Computed values

1. TaW4Al6 (Amm2): MS-PBEl (remark: doubtful: it includes the strain energy of another functional's geometry) mixing enthalpy with respect to Cmmm Ta5Al6 and Cmmm W5Al6 -2.263 meV per atom